Within HSE06 hybrid DFT, a (110)-oriented surface of Al2FeMn (#225) (6.1 Å thick layer) is found to have a total magnetic moment per atom of 1.48 μ_B/atom.
Within TM, a substitutional lead impurity at the gallium site in L12 GaFe3 (1 in every 8 substituted) is found to have a near-Fermi-level density of states (DOS, window half-width ≈ 0.4 eV) of 0.515 states/eV per atom, a spin polarization P close to the Fermi level of -39.78 %, a net spin magnetic moment per cell of 56.35 Bohr magnetons and a largest on-site spin moment of 2.401 Bohr magnetons.